Calculated properties

Co3Ni3Cd2C2 (Pmmm) by DFT (PBE) → length of lattice vector a 3.778 Å, b-axis lattice constant 3.908 Å, length of lattice vector c 7.682 Å, ρ 8.810 g/cm3, mean nearest-neighbour (NN) spacing 2.069 Å
Pt2Cu (I4/mmm) by DFT (PBE) → formation energy per atom -0.1 eV per atom
Sc3Ga2Al3N8 (P3m1) by RPBE → theoretical band gap 2.7 eV
SnPb2CGe2 (I-4m2) by PET-OMat-S (machine-learned potential) → elastic constant C44 32.65 GPa, ν_VRH 0.295, polycrystalline longitudinal elastic wave velocity vl 3.398 km/s, aggregate shear-wave velocity VS 1.832 km/s, θD^el 202.1 K
HfSSe, freestanding sheet, uniaxial strain of +0.8% parallel to the shortest primitive vector by DFT (PBE) → valence band maximum below the vacuum level 5.7 eV
sodalite-type tetracalcium trialuminate, biaxially strained by -1% in the (001) plane by DFT (PBE) → ρ 2.543 g/cm3, mean nearest-neighbour (NN) spacing 1.879 Å, shortest bond length from Al to its first coordination sphere 1.767 Å, distance from Al to its farthest first-shell neighbor 1.769 Å, εzz (z normal to the (001) plane) 1.108 % [observed: unstrained Ca4Al6O13 (sodalite type, I-43m): density 2.5 g/cm³ (single crystal, directly measured density)]
ZrO2 (P42/nmc), +1% uniaxial strain along [001], other dimensions held by PW91 → electron band mass 0.78 m0
ordered In0.5Al0.5Sb (P3m1) by DFT (PBE) → volume 34 Å³/atom